{"formula": "H-passivated Ge(100)-2×1 surface made up of H–Ge–Ge–H dimers", "case": "band of the rock of CH3 bonded to N (mixed with the rock of CH3 bonded to C; the lower in wavenumber of 2 such; 4 modes per cell) at the reacting site after the step Ge-H* + Hf(NEtMe)4 → Ge-Hf(NEtMe)3* + HNEtMe, supercell cross-section 1.3 nm²", "xc": "PBEsol", "remark": "not checked against measurements; the product may have lower forms", "IR intensity per cell from the dynamic dipole normal to the surface [km/mol]": 1.1}
{"formula": "gas-phase reaction Si(CH3)3(N(CH3)2) + Si(OH)(NH2)3 → Si(CH3)3(OSi(NH2)3) + HN(CH3)2", "case": "second reactant: a molecular model of a silanol on nitride; surface modeled: silicon nitride", "xc": "transition-state theory with Eckart tunneling on ωB97M-V//ωB97X-D3(BJ)", "remark": "not checked against measurements", "base-10 logarithm of the limiting high-pressure rate constant k∞ in cm³ molecule⁻¹ s⁻¹ at 100 °C": -24.8, "base-10 logarithm of the limiting high-pressure rate constant k∞ in cm³ molecule⁻¹ s⁻¹ at 200 °C": -23.2, "base-10 logarithm of the limiting high-pressure rate constant k∞ in cm³ molecule⁻¹ s⁻¹ at 300 °C": -22.2, "base-10 logarithm of the limiting high-pressure rate constant k∞ in cm³ molecule⁻¹ s⁻¹ at 400 °C": -21.4}
{"formula": "RbTe2O6", "sg": "Fd-3m, no. 227", "case": "DFT-r2SCAN optimised crystal structure", "xc": "r2SCAN + Boltzmann transport with a constant relaxation time", "remark": "this method missed its lab check on Hall coefficients for a constant mean free path; its Fermi surface is small, so slight doping could change this greatly; the mean Hall coefficient's sign depends on the scattering that is assumed", "low-field ordinary Hall constant at 295 K (positive if hole-like) [×10⁻¹⁰ m³/C]": -17.4}
{"formula": "atomic O adsorbed on α-quartz SiO2(0001) with 9.7 F per nm²", "case": "coverage of 0.70 nm⁻²", "xc": "ωB97M-V//r2SCAN+rVV10", "remark": "not checked against measurements; a bond of the surface opens", "adsorption energy (negative if bound) [eV]": -0.91, "E(adsorbate/surface) − E(surface) − ½E(O2) [eV]": 1.77}
{"formula": "amorphous indium gallium zinc oxide with an atomic ratio of In:Ga:Zn = 5:1:6", "case": "O atom (bonded to 1 In and 3 Zn at 2.02 to 2.16 Å), melt-quench model no. 4, without defects", "xc": "HSE06 on r2SCAN geometries", "remark": "such values missed their lab check; a learned potential made the glass", "¹⁷O C_Q [MHz]": 3.60}
{"formula": "monoclinic HfO2", "sg": "P21/c, no. 14", "case": "oxygen vacancy defect (Vac_O), O site in a shell of 4 Hf, mean radius 2.20 Å, charge states -1 and -2 with net moments of 1 μB and 2 μB respectively", "xc": "DD-r2SCAN", "remark": "the spin is unsure; such values missed their lab check", "reorganization energy in charge state -1, from the optimized geometry of charge state -2 [eV]": 0.78, "Huang–Rhys factor in charge state -1, starting from the geometry of charge state -2": 21, "accepting-mode phonon energy ħΩ for charge state -1, along the -1/-2 configuration coordinate [meV]": 28, "accepting-mode phonon energy ħΩ for charge state -2, along the -1/-2 configuration coordinate [meV]": 28}
{"formula": "elementary step SiClI* → SiCl* + I* on the Si-terminated (011) surface of PtSi (axes b < a < c)", "xc": "optB88-vdW//rev-vdW-DF2", "remark": "the same calculation in rev-vdW-DF2 missed its lab check", "ETS − EIS, with the adsorbed reactant as initial state [eV]": 0.09}
{"formula": "RuF5 adsorbate on Ru/Si-terminated RuSi(110) in the CsCl structure", "xc": "rev-vdW-DF2", "remark": "this method missed its lab check on binding energies; some starts fell apart, so it may be short-lived", "harmonic-oscillator adsorption free energy at 10 Pa, 200 °C [eV]": -2.93, "harmonic-oscillator adsorption free energy at 10 Pa, 300 °C [eV]": -2.69, "harmonic-oscillator adsorption free energy at 10 Pa, 400 °C [eV]": -2.45}
{"formula": "W", "sg": "Im-3m, no. 229", "case": "diffusion of interstitial phosphorus, at the top of the highest barrier on the 3D diffusion pathway, 6 W neighboring P", "xc": "r2SCAN", "remark": "rough, from a coarse k-mesh", "Ω_rel [Å³]": 19.3}
{"formula": "polar o-phase (Pca21) Hf0.5Zr0.5O2 (110) film with 8 layers of metal ions and vacuum on both sides", "case": "polar c axis, alternating Hf and Zr planes, under +1.5% biaxial strain, clean surfaces", "xc": "r2SCAN+rVV10", "remark": "not checked against measurements", "polar displacement at the film center normalized to the bulk value (along the bulk polar direction) [%]": 98, "modulus of the in-plane polar displacement uIP (cations relative to anions, slab centre) [Å]": 0.269, "magnitude of the out-of-plane cation–anion polar displacement at the film center [Å]": 0.000}
{"formula": "amorphous indium gallium zinc oxide with an atomic ratio of In:Ga:Zn = 10:1:1", "case": "O atom (neighbours Zn at 1.98 Å (which has 5 O), In at 2.19 Å (5 O), In at 2.24 Å (6 O), In at 2.37 Å (6 O); 2.38 Å from the defect) at an O vacancy (charge +2; the missing O was bonded to 2 In and 1 Zn; nearest metals In at 2.1 Å, Zn at 2.2 Å, In at 2.6 Å, In at 3.3 Å and In at 3.4 Å), broadened by 1 eV, energy scale aligned to the experimental peak of ZnO", "xc": "LAK with a full core hole on r2SCAN geometries", "remark": "not checked against measurements; a learned potential made the glass", "O K-edge absorption cross section at the 1st of 2 peaks [Mb]": 0.97, "cross section at the 2nd of 2 maxima in the O K-edge NEXAFS [Mb]": 0.81}
{"formula": "Al(CH3CH(CH2)CH3)2(acac)* → Al(CH3CH(CH2)CH3)2* + acac* on the Al/Co-terminated CoAl(110) surface", "case": "acac: acetylacetonate", "xc": "r2SCAN+rVV10//rev-vdW-DF2", "remark": "this method puts whole depositions too far uphill; the slab's lower magnetic state isn't used", "ΔE of reaction with adsorbates at infinite separation [eV]": 0.02}
{"formula": "bare Mo(110)", "case": "Mo(C6H6)2 adsorbed on a full inhibitor layer of acetic acid (bound by AcOH → C2H3O* + O* + ½ H2; 3.9 per nm²), 1.54 nm² cell", "xc": "transition-state theory on r2SCAN+rVV10", "remark": "not checked against measurements; a structure isn't fully relaxed; with estimated vibrations", "Arrhenius activation energy Ea,des for desorption of the intact molecule, T = 250 °C [eV]": 1.09, "log10(ν_des / s⁻¹) for desorption of the intact molecule at 250 °C": 16.4, "log10 of the molecular desorption rate constant in s⁻¹ at 150 °C": 3.4, "log10 of the molecular desorption rate constant in s⁻¹ at 250 °C": 5.9, "log10 of the molecular desorption rate constant in s⁻¹ at 350 °C": 7.6}
{"formula": "bilayer of H-MoSTe (S-Mo-Te from the bottom) on MoSe2 in AbA AcA stacking", "case": "stacking written from the bottom layer up, anion sites capitalized, lattice mismatch fully accommodated by strain", "xc": "rev-vdW-DF2", "remark": "not checked against measurements; sensitive to the choice of valence shells", "relative energy with respect to AbA BaB stacking [meV per unit cell]": 75.62, "vertical separation between the closest atomic planes of neighboring layers [Å]": 3.646}
{"formula": "an O vacancy in a stack of amorphous Al2O3 between W(110) electrodes with 6.2 more O per nm²", "case": "7.5 Å from the electrode's outer plane at interface 1, in the amorphous Al2O3, at a site bonded to 3 Al, 8.8×10¹³ per cm²", "xc": "HSE06", "remark": "one site in one model", "defect charge state q at the Fermi level of the electrode [e]": 2, "closest Al-Al approach across the vacancy [Å]": 3.32}
{"formula": "InGaZnO4 (amorphous, low density, 5.24 g/cm³)", "case": "O atom (bonded to 2 In and 1 Ga at 1.81 to 2.10 Å), melt-quench model no. 5, without defects", "xc": "LAK on r2SCAN geometries", "remark": "such values missed their lab check; a learned potential made the glass; the sign means little, as η is near 1", "¹⁷O C_Q [MHz]": -3.87}